Simulation summary

Within hybrid DFT (HSE06), BaSn2Te3 [P-3m1, No. 164] (P3m1 atomic arrangement with 17% mixed pairs) is found to have a formation energy from the elements of -0.8 eV/atom.
Within DFT (LDA), Mn3Al5 [P4/mmm, No. 123] is found to have a formation energy from the elements of -0.2 eV/atom.
Within DFT-PBEsol, PuPd2Si2 [I4/mmm, No. 139] is found to have a formation energy from the elements of -0.9 eV/atom.
Within revTPSS, SrAgAs [P-6m2, No. 187] is found to have a formation energy from the elements of -0.7 eV/atom.
Within hybrid DFT (HSE06), TaCoPd6 [P-6m2, No. 187] (remark: doubtful: it includes the strain energy of another functional's geometry) is found to have a formation energy from the elements of -0.4 eV/atom.
Within mBEEF, RuAlC [P21/m, No. 11] (remark: doubtful: it includes the strain energy of another functional's geometry) is found to have a formation energy from the elements of 0.3 eV/atom.
Within DFT-PBEsol, Fe7Al2 [P-3m1, No. 164] is found to have a formation energy from the elements of -0.2 eV/atom.
PbGe3S2Te2 [R-3m, No. 166] was studied in WC (remark: doubtful: it includes the strain energy of another functional's geometry), where its formation energy from the elements equals -0.3 eV/atom.
cadmium metatitanate (CdTiO3) [I4/mcm, No. 140] was studied in TPSS (remark: doubtful: it includes the strain energy of another functional's geometry), where its formation energy from the elements equals -2.2 eV/atom. In experiments on CdTiO3 (phase not stated), the formation enthalpy is -1231.8 kJ/mol (298 K).
Within SevenNet-0 (machine-learned potential), Sc2Pd3Ag [P4mm, No. 99] is found to have a formation energy from the elements of -0.8 eV/atom.
LaAlSe2 [Cm, No. 8] was studied in PBEsol+D3(BJ) (remark: doubtful: it includes the strain energy of another functional's geometry), where its formation energy from the elements equals -1.4 eV/atom.
Zr6PdBi2 [P-62m, No. 189] was studied in hybrid DFT (HSE06), where its formation energy from the elements equals -0.5 eV/atom.
Within MACE-MPA-0 (machine-learned potential), NbMoCo4 [F-43m, No. 216] is found to have a formation energy from the elements of -0.1 eV/atom.
Within hybrid DFT (HSE06), TaNb2Cr4Mo [Pmmm, No. 47] is found to have a formation energy from the elements of 0.7 eV/atom.
HfAuGa [P-62m, No. 189] was studied in AM05, where its formation energy from the elements equals -0.5 eV/atom.
titanium monosilicide (TiSi) [Cmmm, No. 65] was studied in DFT-PBEsol, where its formation energy from the elements equals -0.6 eV/atom. Measurements on TiSi (Pnma) find a formation enthalpy of -39.2 kcal/mol (298 K).